[PBEsol] Au2SnBi2 [P-1], Hg substituting for Au (7-fold site), 1 in 12: substitution energy E_sub = 0.36 eV
[r²SCAN] ilmenite-type TiNiO3 (remark: not the ground state): calculated maximum gap around the Fermi energy = 2.164 eV, calculated energy gap between occupied and unoccupied states = 2.164 eV